According to EV93, CeFeGe3 [I4mm] (+2% uniaxial strain along [001], other dimensions held) (remark: doubtful: the average over energy may be far from the value at the Fermi level itself, and can even change the other way) has a N(E) within ~0.2 eV of E_F of 1.102 states/eV per atom.
At the DFT-PBEsol level, Y2IrGa3 [Cm] shows a N(E) within ~0.2 eV of E_F of 0.561 states/eV per atom, a modulus of rigidity (Hill average) of 46.74 GPa, a VRH-averaged elastic modulus E of 121.3 GPa, an unscreened plasma energy averaged over polarisation directions of 3.870 eV, a direction-averaged ρλ of 15.52 10⁻¹⁶ Ω m² and a Poisson's ratio (Voigt–Reuss–Hill average) of 0.298.
In the lab, unstrained ZnSe0.5Te0.5 (alloy, F-43m) shows a band gap of 2.12 eV. According to PBEsol+D3, ordered ZnSe0.5Te0.5 [R3m] (+3% biaxial strain in the (0001) plane) has a calculated smallest direct gap of 0.498 eV.
At the DFT-PBEsol level, Ag2MgS4Sn [I-42m] (remark: without LO-TO splitting) shows an ω_max(Γ) of 335 1/cm.
At the PET-OMAD-S (machine-learned potential) level, Lu3Zr2N4 [P-3m1] shows a ΔE_f of -1.7 eV/atom.
At the DFT-PBEsol level, Al3As4GaIn2Sb2 [Cm] shows a ΔE_f of -0.2 eV/atom.
According to DFT-r2SCAN, NaLiCdTiO4 [I-4] has a total (electronic + ionic) dielectric constant of 8.
At the r2SCAN+D3(BJ) level, BeTe4Zn3 [P-4m2] shows a ΔE_f of -0.5 eV/atom.
At the DFT-r2SCAN level, Ga2Rh3Sr [P6/mmm] (remark: doubtful) shows a N(E) within ~0.2 eV of E_F of 0.514 states/eV per atom.
At the DFT-r2SCAN level, InY3Zn2 [P4/mmm] shows a unit-cell parameter a of 3.578 angstrom, a cell parameter along the c axis of 11.20 angstrom, a density of 5.933 g/cc, a mean nearest-neighbor separation of 3.111 angstrom and a mean In–neighbor distance (8 nearest neighbors) of 3.270 angstrom.
At the HSE06+D3(BJ) level, Hf2Te6Ti [P-3m1] (+2% biaxial strain in the (0001) plane) shows a N(E) within ~0.2 eV of E_F of 0.217 states/eV per atom, a strain energy E_s of 6.490 meV/atom and a half-trace of the in-plane stress tensor (compression negative) of 1.851 GPa.
At the DFT-PBEsol level, AsCuMgPY [Cm] shows a S-wave velocity of the polycrystalline material of 2.961 km/s and a Debye temperature derived from elastic moduli of 365.2 K.
At the DFT-r2SCAN level, Rh3Au [Pm-3m] shows a density of 14.21 g/cc, a mean nearest-neighbor separation of 2.754 angstrom, a unit-cell parameter a of 3.895 angstrom, a mean Au–neighbor distance (12 nearest neighbors) of 2.754 angstrom and a mean Rh–neighbor distance (12 nearest neighbors) of 2.754 angstrom.
According to rev-vdW-DF2, Ag2HfIr [P4/mmm] has an atomic volume of 17 Å^3/atom.
According to GW (G0W0@r2SCAN), CdS3Si [R-3] has a calculated VBM–CBM gap of 2.5 eV.
At the N12 level, CsI3K2 [P-3m1] shows a B_0 of 10 GPa.
Experiment gives MoO4Zn (P-1) a density of 4.34 g/cm³. According to DFT-HSE06, MoO4Zn [P21/c] has a unit-cell parameter a of 6.016 angstrom, a unit-cell parameter b of 10.26 angstrom, a cell parameter along the c axis of 11.80 angstrom, a density of 2.382 g/cc, a mean nearest-neighbor separation of 1.777 angstrom and a ∠(a, c) of the conventional cell of 120.4 °.
According to DFT-HSE06, ordered Zr2Ge0.5Si0.5 [I422] (remark: without LO-TO splitting) has an ω_max(Γ) of 325 1/cm.
According to LAK, ScSn [Cmcm] has an atomic volume of 25 Å^3/atom.
According to r2SCAN+SOC, AgInPdPt [I4/mmm] has an atomic volume of 17 Å^3/atom.
According to r2SCAN+D3(BJ), C2BiO3 [C2/m] has a ΔE_f of -0.9 eV/atom.
At the revTPSS level, BaScSn [P4/nmm] shows an atomic volume of 34 Å^3/atom.
According to HSE12+SOC, Ta3Nb3CN2 [P3m1] has a N(E) within ~0.2 eV of E_F of 0.295 states/eV per atom.
According to DFT-PBEsol, K2Li2SSe [P4mm] has an atomic volume of 22 Å^3/atom.